Formula, Space group, System, Theory, Remark, Result
uncharged aqueous species [RuF₂(H₂O)₄], -, singlet with an octahedral ligand arrangement, B3LYP-D4/C-PCM with no outer waters, -, O–H bond length of the H with the most positive partial charge 0.972 Å; zero-point energy (ZPE) 271.2 kJ mol⁻¹; Ru coordination number 6
gaseous CdF2, -, name: cadmium difluoride, ωB97X-D3(BJ), -, "vibrational wavenumber in the harmonic approximation (mode 1 out of 4, lowest first) 133 cm⁻¹; vibrational wavenumber in the harmonic approximation (mode 2 out of 4, lowest first) 135 cm⁻¹; vibrational wavenumber in the harmonic approximation (mode 3 out of 4, lowest first) 544 cm⁻¹; vibrational wavenumber in the harmonic approximation (mode 4 out of 4, lowest first) 645 cm⁻¹"
Al + S system (two neutral atoms in free space), -, "for the lowest state found, signed by the polarity of the sulfur end", scalar-relativistic r2SCAN, -, dipole at 0.9 Å internuclear separation 0.38 D; dipole at 1 Å internuclear separation 0.32 D; dipole at 1.1 Å internuclear separation -0.04 D; dipole at 1.2 Å internuclear separation -0.62 D; dipole at 1.3 Å internuclear separation -1.25 D; dipole at 1.4 Å internuclear separation -1.79 D
Ga–Sb bond cleavage in Ga(OH)₂(H₂O)-SbH₂ (a cluster model of GaSb) by HBr in aqueous solution, -, "1 M pre-complexed etchant, +3 explicit H2O, direct reaction, no adduct formed", ωB97M-V/SMD//B3LYP-D4, this method missed its lab check; includes the metal's uptake of water; the metal may hold too few waters, "ΔG_RC relative to isolated reactants (T = 25 °C) -33.4 kJ mol⁻¹; Gibbs free energy of the first transition state (H transfer) relative to the separated reactants at 25 °C 61.2 kJ mol⁻¹; free-energy change at 25 °C from the separated reactants to the intermediate with the bond unbroken and no new group besides water on the metal 27.6 kJ mol⁻¹; Gibbs energy of the second transition state relative to the separated reactants (Ga-Br forms and Ga-Sb breaks, 25 °C) 40.0 kJ/mol; Gibbs free energy change from the separated reactants to the product complex at 25 °C -15.2 kJ mol⁻¹"
pristine NiAl(110), -, "C atom (bonded to 3 F, and to Al of the surface) of intact adsorbed CF3, at a coverage of 1.08/nm²", RPBE ΔSCF on r2SCAN+rVV10 geometries, "not checked against measurements; at best metastable, as a reacted form is lower", "ΔBE(C 1s) vs. C bonded to 4 H in gas-phase CH₄, after adding the work function Φ of the adsorbate-free surface 2.66 eV"
wurtzite aluminum nitride, #186, "vacancy-P pair (Va_N–P_N), at the energy minimum of the migration path", HSE06, a rival form or path lies close; not checked against measurements, "lowest principal value of the elastic dipole tensor for q = +1, E_F = E_VBM (positive = expansive) 15.4 eV; median eigenvalue of P_ij for q = +1 and E_F = E_v (positive = lattice expansion) 15.9 eV; highest elastic dipole principal value for the defect with charge +1, Fermi level at the top of the valence band (expansion positive) 22.1 eV"
"Si(111), with one H on each top Si atom", -, "etch step (*Si)Si(OH)3 + H2O(g) + NH3(g) → *SiH + NH3(g) + Si(OH)4(g) (H2O breaking the last Si-Si back bond, with NH3 as the proton's relay; once the site has reacted with 2 H2O), 1.15 nm² cell", transition-state theory on r2SCAN+rVV10, this method missed its lab check on barriers; a higher saddle may lie on the way, log10 of the elementary-step rate constant in s⁻¹ from the adsorbed state at T = 25 °C -4.3; log10 of the elementary-step rate constant in s⁻¹ from the adsorbed state at T = 250 °C 2.0; log10 of the elementary-step rate constant in s⁻¹ from the adsorbed state at T = 600 °C 5.4
Ag at the Σ5 [001] symmetric tilt grain boundary with (210) boundary plane in fcc Rh, -, solute coverage 1.24 atoms/nm², RPBE, the same calculation in r2SCAN missed its lab check, "most negative segregation energy among the sites, from the most stable site in bulk Rh (negative = attractive) -0.78 eV"
2H-MoSe2, P63/mmc, "B on Mo's site, with the pure elements as reservoirs", HSE06, a hybrid suits this metal reservoir poorly; not checked against measurements, defect formation energy at the valence band maximum (q = -2) 6.74 eV
"Cu (111), bare", -, "reaction HfCp(NMe2)3 → C11H22HfN3* + H* (by C-H scission; HfCp(NMe2)3 = (cyclopentadienyl)tris(dimethylamido)hafnium) at a full inhibitor layer of 1-octanethiol (bound by OctSH → C8H17S* + ½ H2; 6.1 per nm²), less one molecule per cell,, A = 1.48 nm² per cell", rev-vdW-DF2//r2SCAN+rVV10, "not checked against measurements; a lower path may exist; a surface atom is drawn up, over an unknown barrier; from a constrained structure, not a true saddle", "E_TS − E(separated reactants) 5.44 eV; transition-state energy relative to the adsorbed state 5.95 eV; change in transition-state energy due to the inhibitor (inhibited − uninhibited, most favorable site on each) 5.78 eV"
sapphire (aluminium oxide), -, "Ge at the Al position, q = -1, defect density 1×10²⁰ cm⁻³, without phonon-carrier scattering, orientational average", HSE06 (partly with r2SCAN force constants) + T-matrix and Boltzmann transport, the same calculation in r2SCAN missed its lab check on dopants that give free carriers; the defect's scattering is probably a little low, κ_ph at 300 K for a 20 nm phonon-boundary scattering length 10.3 W m-1 K-1; κ_ph at 300 K for a 100 nm phonon-boundary scattering length 15.7 W m-1 K-1; κ_ph at 300 K for a 1000 nm phonon-boundary scattering length 22.5 W m-1 K-1
Sr-substituted polar orthorhombic HfO₂ with Sr on 6.25% of cation sites and 3.12% of the O sites vacant to compensate it, -, "(001) epitaxial film, 0% biaxial strain, alloy modeled by one Hf₃₀Sr₂O₆₂ SQS", r2SCAN+rVV10, -, V/N_cation 33.62 Å³; mean polar displacement of the anions from their fluorite sites 0.279 Å; average biaxial film stress σ_f (compressive negative) 0.0 GPa